anatase TiO₂ (I41/amd) with a 6.25% Ce fraction on the Ti sublattice (1.8×10²¹ cm⁻³), neutral dopants in a periodic supercell, undoped r2SCAN lattice parameters, without SOC by HSE06 on r2SCAN geometries (remark: not checked against measurements) → mean energy of the Ce f level in the conduction band (above the valence band edge) 4.62 eV, bottom of the Ce f level in the conduction band (above the valence band edge) 4.45 eV, top of the Ce f level in the conduction band (above the valence band edge) 4.95 eV, filling of the Ce f level in the conduction band 0.0 %, share on Ce of the Ce f level in the conduction band 59 %